Computed values

zinc-blende AlP (F-43m), under biaxial strain of -3% in the (111) plane
functional: PBEsol
remark: without LO-TO splitting
top zone-centre optical mode: 457 cm⁻¹
experimental value: unstrained AlP (sphalerite, F-43m): zone-centre TO phonon 439 cm⁻¹ (298 K)

K3F2Cl (P-3m1)
functional: r2SCAN
remark: without LO-TO splitting
top zone-centre optical mode: 261 cm⁻¹

Pb5SeTe4 (R-3m)
functional: r2SCAN
formation energy from the elements: -0.54 eV per atom

InSbSeTe2 (C2/m), uniaxial strain ∥ [010]: +3%, transverse dimensions constant
functional: BEEF-vdW
calculated min. direct gap: 0.288 eV